α-cristobalite SiO2(101) with 4.9 single silanols per nm², reaction O-VOCl2* + H2O → O-VOCl(OH)* + HCl (co-reactant's ligand exchange; following O-H* + VOCl3 → O-VOCl2* + HCl; the grafted V is bonded to one O of the surface), 1.63 nm² cell
functional: ωB97M-V//r2SCAN+rVV10
remark: r2SCAN+rVV10 missed its lab check on barriers
activation energy from the adsorbed state: 0.81 eV
saddle-point energy relative to the separated reactants: 0.19 eV
E<sub>b</sub>,rev referenced to the adsorbed products: 0.46 eV
max(E<sub>j</sub> − E<sub>i</sub>) over all states i and later states j of the reaction path, including the desorbed state: 0.81 eV

Si(100)-(2×1) passivated with one Cl per dimer atom (two per dimer), etch step (*Ge)2(*SiCl)SiCl → the surface without it + SiCl2(g) (SiCl2 leaving, with its neighbour's Cl; Ge in place of two of the site's Si neighbours), 1.18 nm² slab cell
functional: HSE06-D3(BJ)//r2SCAN+rVV10
remark: r2SCAN+rVV10 missed its lab check on barriers; for the first to leave a perfect terrace; the saddle may be that of another motion
forward activation energy: 4.81 eV
reverse barrier from an intermediate: 1.05 eV
largest cumulative energy rise from any state to a later one on the reaction and desorption pathway: 5.46 eV

OH/NH-covered β-Si<sub>3</sub>N<sub>4</sub>(0001), with 6.0 OH nm⁻² and 6.0 NH nm⁻², reaction N-H* + HfI4 → N-HfI3* + HI, in-plane cell area 1.50 nm²
functional: optB88-vdW//r2SCAN+rVV10
remark: r2SCAN+rVV10 missed its lab check on barriers; includes a surface proton's move; other bonds change too; the saddle may be that of another motion; the slab has a lower form
activation barrier from the adsorbed state: 2.27 eV

OH-terminated amorphous HfO<sub>2</sub> (6.7 OH nm⁻²), reaction O-H* + Ru(EtCp)(dmpd) → O-Ru(dmpd)* + EtCpH (Ru(EtCp)(dmpd) = (2,4-dimethylpentadienyl)(ethylcyclopentadienyl)ruthenium), in-plane cell area 1.19 nm²
functional: rev-vdW-DF2//r2SCAN+rVV10
remark: r2SCAN+rVV10 missed its lab check on barriers; crowded by its periodic images; one patch of a glass that a learned potential made
activation barrier from the adsorbed state: 1.97 eV
E<sub>TS</sub> − E(separated reactants): 0.82 eV

O-Ru(CO)<sub>3</sub>(tmm·H)* on amorphous Ta<sub>2</sub>O<sub>5</sub> (4.7 OH nm⁻²) formed by chemisorption of Ru(tmm)(CO)<sub>3</sub> at a surface O-H site, reaction Ru(CO)3(tmm·H)* + H2 → RuH(CO)3* + tmm·H2, in-plane cell area 1.27 nm²
functional: rev-vdW-DF2//r2SCAN+rVV10
remark: not checked against measurements; one patch of a glass that a learned potential made; the slab has a lower form
activation barrier from the adsorbed state: 1.39 eV
E<sub>TS</sub> − E(separated reactants): 1.12 eV
reaction energy with the products still adsorbed, referenced to the separated reactants: -0.80 eV
overall energy change of reaction from isolated reactants to isolated products: 0.39 eV
E<sub>des</sub> of the gaseous product: 1.19 eV

TiN(111), with a full layer of O in the places of the next N, and H on one O in three, reaction O-H* + MoCp2H2 → O-MoH2(C5H5)* + CpH (MoCp2H2 = bis(cyclopentadienyl)dihydridomolybdenum), 0.93 nm² cell
functional: rev-vdW-DF2//r2SCAN+rVV10
remark: r2SCAN+rVV10 missed its lab check on barriers; a higher saddle may lie on the way; a lower path may exist
activation barrier from the adsorbed state: 2.41 eV
E<sub>TS</sub> − E(separated reactants): 1.43 eV

otherwise H-covered 4H-SiC(0001), reaction CH3* + H* → CH2* + H2(g) (elimination from an adsorbed fragment; the group's H leaves with the other site's H, and its C atom bonds to that site) at two neighbouring top atoms (Si-CH3 and Si-H), 0.98 nm² cell
functional: HSE06-D3(BJ)//r2SCAN+rVV10 with a CCSD(T) cluster correction
remark: not checked against measurements
reaction barrier: 4.07 eV
reverse activation barrier E<sub>a</sub>,r with respect to the adsorbed products: 1.37 eV

bare (110) face of molybdenum, reaction PhPO3H2 → C6H6O3P* + H* (by O-H scission; PhPO3H2 = phenylphosphonic acid), in-plane cell area 1.12 nm²
functional: optB88-vdW//r2SCAN+rVV10
remark: r2SCAN+rVV10 missed its lab check on barriers
activation barrier from the adsorbed state: 0.10 eV
E<sub>TS</sub> − E(separated reactants): -3.46 eV

clean Si(001)-2×1 at an in-plane strain of −1.5%, reaction As (adatom) + Si (top layer) → As (top layer) + Si (adatom) (an adatom's exchange into the top layer), in-plane supercell area 2.29 nm²
functional: RPBE//r2SCAN+rVV10
remark: not checked against measurements
activation energy barrier (E<sub>a</sub>): 0.96 eV
activation energy of the reverse reaction: 0.98 eV

H-covered Si<sub>0.5</sub>Ge<sub>0.5</sub>(001)-2×1, coherently strained to Si (−2.0% in-plane strain), reaction BH3(g) + H* → BH2* + H2(g) (exchange with a surface group; the two bonds swap partners) at a surface Si atom, in-plane supercell area 2.36 nm²
functional: ωB97M-V//r2SCAN+rVV10
remark: not checked against measurements; one random arrangement of the alloy; other bonds change too
ΔE‡ (from an intermediate): 0.65 eV
saddle-point energy relative to the separated reactants: 0.03 eV
E<sub>b</sub>,rev referenced to the adsorbed products: 0.04 eV
max(E<sub>j</sub> − E<sub>i</sub>) over all states i and later states j of the reaction path, including the desorbed state: 0.70 eV

amorphous InGaZnO<sub>4</sub> (6.9 OH/nm²), etch step *Ga + *OH + HF(g) → *Ga-F + H2O(g) (HF turning OH into H2O, with its F going to Ga), 1.16 nm² slab cell
functional: r2SCAN+rVV10
remark: not checked against measurements; one patch of a glass that a learned potential made; the barrier may be largely the molecule's release from another site; the surface is metastable, as it has a lower form
activation energy from the adsorbed state: 0.16 eV
transition-state energy vs. reactants at infinite separation: -0.75 eV
reverse barrier height referenced to the adsorbed products: 0.39 eV
largest cumulative energy rise from any state to a later one on the reaction and desorption pathway: 0.80 eV

diamond (111) (H-terminated apart from the reacting site), reaction C2H4(g) → C2H4* (addition to dangling bonds; one C atom bonds to the bare site) at a bare C atom, C-H at a neighbouring site, 0.88 nm² periodic surface cell
functional: RPBE//r2SCAN+rVV10
remark: r2SCAN+rVV10 missed its lab check on barriers; a barrierless path may exist
activation energy from the adsorbed state: 0.61 eV
saddle-point energy relative to the separated reactants: 0.75 eV
activation energy of the reverse reaction: 0.42 eV
ΔE‡_overall, largest rise from any state to a subsequent one: 0.75 eV

unpassivated, adsorbate-free Ge(001) surface, 2×1, reaction AsH3(g) → AsH2* + H* (dissociative adsorption) at neighbouring atoms of two dimers in one row (bare Ge and bare Ge), in-plane supercell area 2.56 nm²
functional: r2SCAN+rVV10
remark: this method missed its lab check on barriers
activation energy from the adsorbed state: 0.42 eV
saddle-point energy relative to the separated reactants: -0.40 eV
activation energy of the reverse reaction: 1.14 eV

bare anatase TiO<sub>2</sub>(001) surface, etch step CH3Cl(g) → CH3 (on 1 O) + Cl (on 1 Ti) (CH3Cl breaking its C-Cl bond), 1.28 nm² slab cell
functional: RPBE//r2SCAN+rVV10
remark: not checked against measurements
activation energy from the adsorbed state: 0.93 eV
transition-state energy vs. reactants at infinite separation: 0.95 eV
activation energy of the reverse reaction: 1.69 eV